* amorphous 1:1:2 indium-gallium-zinc oxide, Ga atom (bonded to 4 O; 3.16 Å from the defect) at an O vacancy (charge +2; the missing O was bonded to 2 Ga and 1 Zn; nearest metals Ga at 2.1 Å, Zn at 2.4 Å, Zn at 3.1 Å, Ga at 3.2 Å and Zn at 3.5 Å): HSE06 on r2SCAN geometries (remark: such values missed their lab check; a learned potential made the glass; the sign means little, as η is near 1) quadrupole coupling C_Q of ⁷¹Ga 20.3 MHz
* amorphous GaZnO_x (Ga/Zn = 5/1), Ga atom (bonded to 5 O; 3.20 Å from the defect) at interstitial H (charge -1; as H on metal; nearest metals Zn at 1.7 Å, Ga at 1.7 Å, Zn at 3.1 Å, Ga at 3.2 Å and Zn at 3.2 Å): r²SCAN (remark: such values missed their lab check; a learned potential made the glass; usually not the lowest form at this charge; includes a lasting rearrangement of the glass) quadrupole coupling C_Q of ⁷¹Ga 13.4 MHz, field-gradient asymmetry η 0.68
* amorphous GaZnO_x (Ga/Zn = 2/1), Ga atom (bonded to 4 O; 3.34 Å from the defect) at an O vacancy holding one H (charge -1; as H on metal; the missing O was bonded to 3 Ga; nearest metals Ga at 1.4 Å, Ga at 1.6 Å, Ga at 2.2 Å, Ga at 3.4 Å and Zn at 3.4 Å): r²SCAN (remark: such values missed their lab check; a learned potential made the glass; metals trap two of the electrons, and in HSE06 such forms are almost never as stable as charge +1) quadrupole coupling C_Q of ⁷¹Ga -24.0 MHz, field-gradient asymmetry η 0.81
* amorphous 2:3:1 indium-gallium-zinc oxide, Ga atom (bonded to 4 O at 1.83 to 1.85 Å), non-defective cell, melt-quench realization 1: LAK on r2SCAN geometries (remark: such values missed their lab check; a learned potential made the glass) quadrupole coupling C_Q of ⁷¹Ga 13.1 MHz
* Ga2O3 with an amorphous structure, Ga atom (bonded to 5 O at 1.89 to 2.02 Å), non-defective cell, melt-quench realization 1: HSE06 on r2SCAN geometries (remark: such values missed their lab check; a learned potential made the glass) quadrupole coupling C_Q of ⁷¹Ga 18.9 MHz
* amorphous In-Ga oxide (In:Ga = 3:1), Ga atom (bonded to 4 O at 1.78 to 1.88 Å), defect-free, quenched sample 3: r²SCAN (remark: such values missed their lab check; a learned potential made the glass; the sign means little, as η is near 1) quadrupole coupling C_Q of ⁷¹Ga 18.3 MHz, field-gradient asymmetry η 0.93
* a-InGaZnO4 (cooling rate 270 K/ps), Ga atom (bonded to 4 O and 1 H; to 4 O without the defect; 1.71 Å from the defect) at an O vacancy holding two H (charge +2; as one H on metal and a hydroxyl; the missing O was bonded to 1 In, 1 Ga and 2 Zn; nearest metals Ga at 1.8 Å, Zn at 2.1 Å, In at 2.3 Å, Zn at 2.5 Å and Zn at 3.3 Å): HSE06 on r2SCAN geometries (remark: such values missed their lab check; a learned potential made the glass) quadrupole coupling C_Q of ⁷¹Ga 15.4 MHz
* amorphous 1:2:1 indium-gallium-zinc oxide, Ga atom (bonded to 5 O at 1.91 to 2.10 Å), non-defective cell, melt-quench realization 1: HSE06 on r2SCAN geometries (remark: such values missed their lab check; a learned potential made the glass) quadrupole coupling C_Q of ⁷¹Ga 23.3 MHz
* amorphous InGaO_x (In/Ga = 1/1), Ga atom (bonded to 4 O; 3.47 Å from the defect) at an O vacancy (charge +2; the missing O was bonded to 2 In and 1 Ga; nearest metals In at 2.2 Å, In at 2.2 Å, Ga at 2.3 Å, Ga at 3.5 Å and Ga at 3.5 Å): LAK on r2SCAN geometries (remark: such values missed their lab check; a learned potential made the glass) quadrupole coupling C_Q of ⁷¹Ga 10.2 MHz
* amorphous 1:3:2 indium-gallium-zinc oxide, Ga atom (neighbours O at 1.84, 1.86 and 1.91 Å; H at 1.60 Å; nearest metal Ga at 2.84 Å; 1.6 Å from the defect) at an O vacancy holding one H (charge +1; as H on metal; the missing O was bonded to 1 In and 3 Ga; nearest metals Ga at 1.6 Å, Ga at 2.3 Å, In at 2.4 Å, Ga at 2.5 Å and Ga at 3.1 Å): HSE06 on r2SCAN geometries (remark: such values missed their lab check; a learned potential made the glass) quadrupole coupling C_Q of ⁷¹Ga 18.3 MHz, field-gradient asymmetry η 0.64
* amorphous InGaO_x (In/Ga = 2/1), Ga atom (bonded to 4 O; 3.43 Å from the defect) at an O vacancy holding one H (charge +1; as H on metal; the missing O was bonded to 2 In and 1 Ga; nearest metals Ga at 1.9 Å, In at 2.0 Å, In at 2.1 Å, Ga at 3.4 Å and In at 3.6 Å): r²SCAN (remark: such values missed their lab check; a learned potential made the glass) quadrupole coupling C_Q of ⁷¹Ga -11.4 MHz, field-gradient asymmetry η 0.83
* amorphous 2:2:1 indium-gallium-zinc oxide, Ga atom (bonded to 4 O; 3.99 Å from the defect) at interstitial H (charge -1; as H on metal; nearest metals In at 1.8 Å, Ga at 2.7 Å, In at 2.9 Å, Ga at 3.3 Å and Ga at 3.7 Å): r²SCAN (remark: such values missed their lab check; a learned potential made the glass; usually not the lowest form at this charge; includes a lasting rearrangement of the glass) quadrupole coupling C_Q of ⁷¹Ga 16.0 MHz, field-gradient asymmetry η 0.60
* amorphous GaZnO_x (Ga/Zn = 1/1), Ga atom (bonded to 4 O; 3.76 Å from the defect) at an O vacancy holding one H (charge +1; as H on metal; the missing O was bonded to 2 Ga and 1 Zn; nearest metals Zn at 1.9 Å, Ga at 2.1 Å, Ga at 2.2 Å, Ga at 3.2 Å and Zn at 3.2 Å): r²SCAN (remark: such values missed their lab check; a learned potential made the glass) quadrupole coupling C_Q of ⁷¹Ga -13.8 MHz, field-gradient asymmetry η 0.80
* amorphous In-Ga-Zn oxide (In:Ga:Zn = 2:1:2), Ga atom (bonded to 4 O; to 5 O without the defect; 2.18 Å from the defect) at an O vacancy holding two H (charge +2; as one H on metal and a hydroxyl; the missing O was bonded to 1 In, 1 Ga and 2 Zn; nearest metals Zn at 1.8 Å, Zn at 2.0 Å, Ga at 2.2 Å, In at 2.9 Å and Zn at 3.3 Å): HSE06 on r2SCAN geometries (remark: such values missed their lab check; a learned potential made the glass) quadrupole coupling C_Q of ⁷¹Ga 46.5 MHz
* amorphous 1:3:6 indium-gallium-zinc oxide, Ga atom (bonded to 4 O; 3.33 Å from the defect) at interstitial H (charge -1; as H on metal; nearest metals Zn at 1.6 Å, Zn at 1.6 Å, In at 2.7 Å, Zn at 3.1 Å and Zn at 3.2 Å): HSE06 on r2SCAN geometries (remark: such values missed their lab check; a learned potential made the glass; usually not the lowest form at this charge; includes a lasting rearrangement of the glass) quadrupole coupling C_Q of ⁷¹Ga -23.3 MHz
* amorphous InGaO_x (In/Ga = 1/2), Ga atom (bonded to 5 O at 1.84 to 2.13 Å), non-defective cell, melt-quench realization 1: HSE06 on r2SCAN geometries (remark: such values missed their lab check; a learned potential made the glass) quadrupole coupling C_Q of ⁷¹Ga -17.1 MHz